We ran HSE06 on BiSiAsO$_{5}$ (#9) and found that its calculated band gap E$_{g}$ is 4.10 eV.
We ran r²SCAN+rVV10 on Zn$_{3}$In$_{6}$P$_{8}$ (#119) and found that its calculated band gap E$_{g}$ is 0.00 eV.
When GaRhSe$_{3}$ (#160) is calculated with HSE06, the calculated band gap E$_{g}$ is 1.38 eV.
When Mn$_{2}$Ge$_{3}$O$_{8}$ (#212) is calculated with HSE06, the calculated band gap E$_{g}$ is 3.78 eV.
We ran HSE06 on Hf$_{16}$Zr$_{8}$Ge$_{7}$RuO$_{64}$ (#111) and found that its calculated band gap E$_{g}$ is 3.41 eV.
We ran G0W0 with spin-orbit coupling on Pb$_{2}$LuTaO$_{6}$ (#14) and found that its calculated band gap E$_{g}$ is 3.92 eV.
We ran HSE06 on Ca8Ta16O31 (Pm) and found that its calculated band gap E$_{g}$ is 1.81 eV.
We ran HSE06 on TiVGa6 (P4/mmm) and found that its calculated band gap E$_{g}$ is 0.00 eV.
When CsAgHfSe$_{2}$S (#62) is calculated with DD-RSH-CAM with spin-orbit coupling, the calculated band gap E$_{g}$ is 1.77 eV.
When LaCd12Zn3NTe15 (R3m) is calculated with HSEsol, the calculated band gap E$_{g}$ is 1.66 eV.
We ran GW (G₀W₀@r²SCAN) on CaIr$_{2}$P$_{2}$ (#154) (start: r²SCAN) and found that its calculated band gap E$_{g}$ is 0.57 eV.
We ran DD-r²SCANH with spin-orbit coupling on KRe$_{8}$Te$_{8}$Se$_{8}$Cl$_{31}$ (#1) and found that its calculated band gap E$_{g}$ is 2.40 eV.
We ran HSE06 on In$_{11}$(CN$_{2}$)$_{3}$N$_{9}$ (#157) and found that its calculated band gap E$_{g}$ is 1.24 eV.
We ran HSE06 on CoSc$_{9}$Ga$_{2}$Ta$_{3}$Nb$_{9}$O$_{48}$ (#1) and found that its calculated band gap E$_{g}$ is 3.26 eV.
We ran HSE06 on Ba$_{24}$Zr$_{3}$TcO$_{31}$F (#99) and found that its calculated band gap E$_{g}$ is 2.28 eV.
When Al(TeO$_{3}$)(OH) (#11) is calculated with HSE06, the calculated band gap E$_{g}$ is 4.61 eV.